Computed values

crystal  system  theory  remark  W 4f BE shift referenced to the tungsten-on-hafnium defect with charge +2 [eV]
baddeleyite-type hafnium oxide  W-Ca pair (W(Hf)–Ca(Hf)), charge 0, atom: W with 7 O at 1.83 to 2.23 Å, part of the defect  PBEsol ΔSCF on r2SCAN geometries  such values missed their lab check, which had only other elements  -0.52